DFT results

Q: What does r2SCAN+rVV10 give for the reaction RuCp2 → Ru(C5H5)* + C5H5* (RuCp2 = bis(cyclopentadienyl)ruthenium) on hydroxylated monoclinic HfO2(-111) slab with a terminal OH density of 2.3 nm⁻² and a bridging OH density of 2.3 nm⁻² (cell footprint 1.31 nm²) (remark: not checked against measurements)?
A: The energy of the adsorbed products relative to the separated reactants, with surface annealing is 0.67 eV.

Q: What does rev-vdW-DF2//r2SCAN+rVV10 give for the reaction N-H* + Hf(MeCp)2Me(OMe) → N-Hf(MeCp)2Me* + MeOH (Hf(MeCp)2Me(OMe) = methoxo(methyl)bis(methylcyclopentadienyl)hafnium) on α-cristobalite SiO2(101) with a surface NH2 density of 4.9 nm⁻² (cell footprint 1.63 nm²) (remark: not checked against measurements; the gaseous product is hardly bound there; the slab has a lower form; the surface is metastable, as it has a lower form)?
A: The reaction energy with the products still adsorbed, referenced to the separated reactants is 0.42 eV.

Q: What does r2SCAN+rVV10 give for the reaction [C4H9S]* + TiBr4 → Br* + [C4H9S]TiBr3 at a full inhibitor layer of butanethiol (bound by BuSH → C4H9S* + ½ H2; 5.6 per nm²), less one molecule per cell, on TiN (100), bare (cell footprint 1.78 nm²) (remark: not checked against measurements; other bonds change too; the reference layer relaxed to a lower form)?
A: The overall reaction energy, separated reactants to separated products is 0.90 eV.

Q: What does optB88-vdW//r2SCAN+rVV10 give for the reaction MoCl5 → MoCl4* + Cl* at a full inhibitor layer of butanethiol (bound by BuSH → C4H9S* + ½ H2; 5.9 per nm²), less one molecule per cell, on clean (100) facet of Cu (cell footprint 1.01 nm²) (remark: not checked against measurements; includes a rearrangement of the surface; the inhibitors move aside, over an unknown barrier; the reference layer relaxed to a lower form)?
A: The reaction energy with the products still adsorbed, referenced to the separated reactants is -2.13 eV.

Task: estimate the rev-vdW-DF2//r2SCAN+rVV10 result for the reaction O-H* + Ru(EtCp)2 → O-Ru(EtCp)* + EtCpH (Ru(EtCp)2 = bis(ethylcyclopentadienyl)ruthenium) at a full inhibitor layer of butylphosphonic acid (bound by BuPO3H2 + OH* → PC4H10O3* + H2O; 3.4 per nm²), less one molecule per cell, on amorphous MoO3 with 4.1 × 10¹⁴ OH/cm² (model of Mo native oxide) (cell footprint 1.46 nm²) (remark: not checked against measurements; one patch of a glass that a learned potential made; the reference layer relaxed to a lower form).
Answer: overall reaction energy, separated reactants to separated products 0.95 eV

Task: estimate the r2SCAN+rVV10 result for the reaction WOCl4 → WOCl3* + Cl* at a full inhibitor layer of (dimethylamino)trimethylsilane (bound by SiMe3(NMe2) → SiC5H14N* + ½ H2; 2.0 per nm²), less one molecule per cell, on bare W(110) (1.48 nm² cell) (remark: not checked against measurements).
Answer: reaction energy with the products still adsorbed, referenced to the separated reactants -6.69 eV

Q: What does r2SCAN+rVV10 give for the reaction RuCp2 → Ru(C5H5)* + C5H5* (opening one of the surface's Si-Si bonds; RuCp2 = bis(cyclopentadienyl)ruthenium) on Si(100)-(2×1), with one Cl on each dimer atom (1.18 nm² cell) (remark: not checked against measurements)?
A: The reaction energy with the products still adsorbed, referenced to the separated reactants is 2.97 eV.

Q: What does r2SCAN+rVV10 give for the reaction Ru(acac)3 → C15H20O6Ru* + H* (by C-H scission; Ru(acac)3 = tris(acetylacetonato)ruthenium) at a full inhibitor layer of aniline (bound by aniline → C6H6N* + ½ H2; 1.9 per nm²) on clean (0001) facet of Ru (cell footprint 1.57 nm²) (remark: not checked against measurements)?
A: The reaction energy with the products still adsorbed, referenced to the separated reactants is -1.56 eV.